DFT results

compound	system	functional	remark	infrared intensity gained (per cell, as that of one line of the same height) [km/mol]
bare Si(001)-2×1	gain peak (mostly the symmetric Si-H stretch of SiH2 bonded to C and Si) in the infrared difference spectrum (after less before, reacting groups only, field normal to the surface, 20 cm-1 line width) of the step Si2H6(g) → Si2H5* + H* (at the two atoms of one dimer (bare Si and bare C)), 2.4 nm² surface cell	r2SCAN+rVV10	not checked against measurements; this method's intensities are noisy on Si and Ge, and weak ones by twofold or more; the product may have lower forms	18
amorphous SiO2 with 4.1 OH per nm²	gain peak (mostly the antisymmetric Si-O stretch of O bonded to two Si) in the infrared difference spectrum (after less before, reacting groups only, field normal to the surface, 20 cm-1 line width) of the step O-H* + SiMe3Cl → O-SiMe3* + HCl, 1.5 nm² cell	r2SCAN+rVV10	not checked against measurements; one small patch, and a learned potential made the glass; the product may have lower forms	230
β-Si3N4(0001) with 6.0 NH2 and 6.0 NH per nm²	gain peak (mostly the symmetric C-H stretch of CH3 bonded to N) in the infrared difference spectrum (after less before, reacting groups only, field normal to the surface, 20 cm-1 line width) of the step N-H* + Hf(NEtMe)4 → N-Hf(NEtMe)3* + HNEtMe, 1.5 nm² cell	r2SCAN+rVV10	not checked against measurements; the product may have lower forms	100